First-principles data

Al7BN8 in #8, W_i defect, ordered phase of the alloy; r²SCAN (remark: this charge state isn't settled); distance from the W atom to its nearest neighbour, B (charge -2): 1.89 Å